Compound; Case; Theory; Remark; Force constant k of the Mo–O stretch (3 nearest O atoms) [eV/Å²]; Mo–O stretching force constant for the 4th nearest O atom [eV/Å²]; Mo–O stretching force constant for the 5th nearest O atom [eV/Å²]
ZnO; Mo substitutional on Zn, charge +2, 2 unpaired electrons; r2SCAN meta-GGA; "rough, as an atom is too loosely held to be harmonic; its structure depends on the supercell's size"; 16.3; 5.6; 2.0